Calculated properties

Within HSE, RbAg<sub>2</sub>AuS<sub>2</sub> [C2/m] (+1.6% biaxial strain parallel to (010), zero out-of-plane strain) is found to have a calculated E<sub>g</sub> (direct) of 2.996 eV.
Within MACE-MPA-0 (machine-learned potential), LaPdMnGe<sub>2</sub> [I-4m2] (at 20 gigapascals) is found to have an average volume per atom of 16.8 Å3/atom.
TaIrTiAl [F-43m] was studied in MACE-MPA-0 (machine-learned potential) (remark: not the ground state), where its average volume per atom equals 15.5 Å3/atom.
K<sub>2</sub>HgSiSe<sub>4</sub> [I-42m] (uniaxial strain ∥ [001]: -1.2%) was studied in PET-MAD-S 1.6 (machine-learned potential), where its strain energy per atom equals 0.884 meV per atom and its uniaxial stress σ (positive in tension) equals -0.848 GPa.
FeAl [Imma] (+3% (001) biaxial strain) was studied in PET-OMat-S (machine-learned potential) (remark: without LO-TO splitting), where its highest Γ-point phonon frequency equals 370 cm⁻¹.
Within SevenNet-0 (machine-learned potential), Ba<sub>3</sub>As<sub>2</sub>P<sub>4</sub>N<sub>8</sub>O<sub>6</sub> [P-1] is found to have a B<sub>0</sub> of 69 GPa.
Within LDA, BaLaGa2O6 [Fm-3m] is found to have an average volume per atom of 12.0 Å3/atom.
HgCd<sub>3</sub>S<sub>3</sub>Se [R3m] was studied in HISS, where its calculated E<sub>gap</sub> equals 1.58 eV.
Within HSE, Sn<sub>3</sub>InO [Pm-3m] (+2% biaxial strain parallel to (001), zero out-of-plane strain) is found to have a calculated E<sub>gap</sub> of 0.00 eV.
VHfS<sub>3</sub>Se [P3m1] was studied in PBEsol+DMFT, where its maximum long-time d-shell magnetic moment in the paramagnetic phase equals 0.957 μ_B, its largest equal-time local magnetic moment of any d shell equals 1.970 μ_B and its quasiparticle mass enhancement equals 1.921.
ordered InAs<sub>0.8</sub>Sb<sub>0.2</sub> [R3m] (uniaxial strain ∥ [11-20]: +0.75%) was studied in GGA-PBEsol, where its strain energy per atom equals 0.247 meV per atom and its uniaxial stress σ (positive in tension) equals 0.427 GPa.
Within GGA-PBEsol, InGa<sub>4</sub>P<sub>3</sub>As<sub>2</sub> [R3m] (at 1.5 gigapascals) is found to have a wavenumber of the lowest-lying optical phonon at the Brillouin zone centre (negative if imaginary) of 41.51 cm⁻¹.
Within HSE, FrOsF<sub>6</sub> [R-3] is found to have a calculated E<sub>gap</sub> of 3.73 eV.
Within r²SCAN, RbKCa2P2 [P4mm] (on the lattice of RbKCa2As2) is found to have a ⟨d<sub>NN</sub>⟩ of 3.102 Å and a mean bond length between the P site and its 4 nearest neighbours of 2.922 Å.
Within GGA-PBEsol, ScAu2Sn [I4/mmm] is found to have an average volume per atom of 19.2 Å3/atom.
WPt<sub>3</sub> [Pmmm] was studied in PET-OMAD-S (machine-learned potential), where its wavenumber of the lowest-lying optical phonon at the Brillouin zone centre (negative if imaginary) equals 91.49 cm⁻¹.
Ba2Ca2Au4As3P [Cm] was studied in r²SCAN, where its wavenumber of the lowest-lying optical phonon at the Brillouin zone centre (negative if imaginary) equals 48.43 cm⁻¹.
Experimentally, BaZrO3 (Pm-3m) has a smallest direct gap of 5.3 eV (cubic perovskite, Gamma-Gamma). cubic BaZrO3 [Pm-3m] was studied in HSE, where its calculated E<sub>g</sub> (direct) equals 4.987 eV.
CsCoO<sub>2</sub> [P4/nmm] was studied in r²SCAN+rVV10 (remark: not the ground state; doubtful: it relaxed to a cell whose proportions differ from the given one's by over 8%), where its calculated E<sub>gap</sub> equals 0.88 eV.
La<sub>2</sub>AuAl<sub>7</sub> [P4mm] was studied in HSE, where its calculated E<sub>gap</sub> equals 0.00 eV.
Sc2N [I41/amd] was studied in GGA-PBEsol, where its room-temperature resistivity equals 74.6 μΩ·cm.
L10 VIr [P4/mmm] was studied in GGA-PBEsol (remark: without LO-TO splitting), where its highest Γ-point phonon frequency equals 246 cm⁻¹.
Within MACE-MPA-0 (machine-learned potential), LaYCu2Al6 [Amm2] (remark: without LO-TO splitting) is found to have a highest Γ-point phonon frequency of 344 cm⁻¹.
Within GGA-PBEsol, NiSc<sub>2</sub>SiO<sub>6</sub> [R-3] (remark: doubtful) is found to have a harmonic average of the effective mass of holes over crystal directions of 4.732 m0.
Within GGA-PBEsol, ordered Ba<sub>0.25</sub>Sr<sub>0.75</sub>Cl<sub>2</sub> [Pm-3m] is found to have a formation enthalpy of -2.57 eV atom⁻¹.
CsPSSe<sub>2</sub> [Immm] was studied in PET-OMAD-S (machine-learned potential), where its formation enthalpy equals -0.60 eV atom⁻¹.
Cd<sub>2</sub>In<sub>3</sub>AlO<sub>8</sub> [R-3m] was studied in r²SCAN, where its average volume per atom equals 13.0 Å3/atom.
Li2GaScO4 [I-4] (on the lattice of Li2GaAlO4) was studied in GGA-PBEsol, where its calculated E<sub>g</sub> (direct) equals 4.717 eV.
Within GGA-PBEsol, elpasolite Cs2NaYF6 [Fm-3m] is found to have an average volume per atom of 18.3 Å3/atom.
Y<sub>2</sub>RuNiZn [Imm2] was studied in PET-OMat-S (machine-learned potential), where its wavenumber of the lowest-lying optical phonon at the Brillouin zone centre (negative if imaginary) equals 92.49 cm⁻¹.
Within r²SCAN, CdHgSe2 [Cm] (+0.75% biaxial strain in the (001) plane) is found to have a calculated E<sub>gap</sub> of 0.16 eV.
Mo2PtCu [Pmm2] was studied in PET-OMat-S (machine-learned potential), where its B<sub>0</sub> equals 232 GPa.